| Compound | Case | Functional | Remark | Result |
|---|---|---|---|---|
| the reaction CH2CHC(O)CHC* → CHCHC(O)CHC* + H* on Ru(0001) | - | optB88-vdW//rev-vdW-DF2 | not checked against measurements | ΔE of reaction with adsorbates at infinite separation -0.10 eV |
| α-cristobalite SiO2(101) with 4.9 single silanols per nm² | reaction Hf-O-H* + TiCl4 → Hf-O-TiCl3* + HCl (next cycle's ligand exchange; following O-H* + HfCl4 → O-HfCl3* + HCl and then O-HfCl3* + H2O → O-HfCl2(OH)* + HCl and then O-HfCl2(OH)* + H2O → O-HfCl(OH)2* + HCl and then O-HfCl(OH)2* + H2O → O-Hf(OH)3* + HCl; the grafted Hf is bonded to one O and one OH of the surface), 1.63 nm² cell | ωB97M-V//r²SCAN+rVV10 | not checked against measurements | reaction energy for the lowest-energy site found, between separated reactants and separated products -0.55 eV |
| bare molybdenum(110) | reaction Zr(NMe2)4 → Zr(NMe2)3* + NMe2* (Zr(NMe2)4 = tetrakis(dimethylamido)zirconium), cell footprint 1.12 nm² | rev-vdW-DF2//r²SCAN+rVV10 | not checked against measurements | adsorbed-product state energy with respect to the isolated reactants -3.54 eV |